Calculated properties

crystal & case & theory & F–Si bond length at the defect (64-site supercell, single k-point) [angstrom] \\
\hline
Si & substitutional In impurity next to interstitial F, charge 0, C1 but nearly Cs symmetry & HSE06 at r2SCAN's lattice & 1.648 \\